Simulation summary

scandium sesquiselenide (space group R-3, no. 148), neutral scandium-site vacancy (site 2 of 3), Sc-rich limit, 40-atom supercell | PET-OMat-S (machine-learned potential) | E_f 6.76 eV
CdZn2Se3 (space group P3m1), (11-20) surface, 6.1 Å film | PBE0@PBE | electron affinity χ 3.35 eV
GeS2O8 (space group C2/m, no. 12), neutral interstitial lithium atom, simulation box of 33 atoms | HSE06+D3(BJ) | computed maximum gap around the Fermi energy 2.859 eV | computed energy gap between occupied and unoccupied states 1.469 eV | net spin magnetization integrated over the cell 1 Bohr magnetons | largest local spin magnetic moment μ_spin 0.414 Bohr magnetons
Ga3Al3P5As (space group P2, no. 3), neutral antisite gallium on the aluminum sublattice (next to 4 P), 24-atom supercell, referenced to the pure elements | PBEsol | E_f 0.34 eV
SrMgZn, film with its surfaces parallel to the (001) planes, roughly 8 angstroms thick, using the ordered phase's crystallographic axes, outermost strontium atoms replaced by europium | PBEsol | largest local spin magnetic moment μ_spin 6.928 Bohr magnetons
In6Ga2TeSe7 (space group Cm), sheet, 2 layers | PBEsol+D3(BJ) | computed minimum direct band gap 1.070 eV
3R-copper aluminum dioxide, selenium substituting for aluminum, 1 in every 7 substituted | r²SCAN-L | net spin magnetization integrated over the cell 0.999 Bohr magnetons | largest local spin magnetic moment μ_spin 0.390 Bohr magnetons
V3Mn2Al2 (space group R-3m, no. 166), neutral vanadium-site vacancy (4-fold site), simulation box of 28 atoms | MGGAC (remark: doubtful) | D(E) averaged from about 0.4 eV below to about 0.4 eV above EF 0.529 states/eV per atom | largest local spin magnetic moment μ_spin 3.460 Bohr magnetons
Sc2BiSbS4 (space group C2, no. 5) | r²SCAN-L | formation enthalpy -1.35 eV atom⁻¹
AgAl5(10-10) (space group P-3m1, no. 164), 7.4 Å thin film | PBEsol (remark: doubtful) | D(E) averaged from about 0.2 eV below to about 0.2 eV above EF 0.379 states/eV per atom
MgV2Ga4 (space group I4/mmm), Zr substituting for V, 1 in 8 | PET-OMat-S (machine-learned potential) | substitutional energy -0.27 eV
K2NiBr5 (space group P4/mmm, no. 123) | HISS (remark: doubtful) | largest local spin magnetic moment μ_spin 1.352 Bohr magnetons
LiLuTe2(11-20) (space group R-3m, no. 166), 6.3 Å thin film | PBEsol | surface energy per unit area 0.77 J/m²
La3Ir2PtSn3 (space group P-62m) | PET-OMAD-S (machine-learned potential) | bulk elastic modulus 107 GPa
PdSeICl (space group P-1, no. 2) | SCAN+rVV10 (remark: doubtful: it includes the strain energy of another functional's geometry) | formation enthalpy -0.49 eV atom⁻¹
CsNa3La2Ru2O12 (space group P-4m2) | r2SCAN | ρ_calc 4.769 g/cm³ | mean nearest-neighbour distance 2.138 Å | lattice parameter along the a axis 5.989 Å | lattice constant c 8.482 Å | mean bond length at the Cs site for 12-fold coordination 3.061 Å | mean bond length at the Na site for 12-fold coordination 2.989 Å